First-principles data

Task: estimate the RPBE result for niobium diffusion along the (11-22)[1-100] symmetric tilt grain boundary in hexagonal close-packed ruthenium (remark: the same calculation in r2SCAN missed its lab check).
Answer: migration energy of the substitutional niobium–ruthenium vacancy complex along [1-100] 2.05 eV and migration energy of the substitutional niobium–ruthenium vacancy complex along [11-2-3] 1.53 eV